Computed values

[PET-OMat-S (machine-learned potential)] HfZrSn₂N₄Cl₄, two-dimensional (2D) nanosheet: energy of mixing from ZrSnN2Cl2 and HfSnN2Cl2 as such sheets = 0.296 meV/atom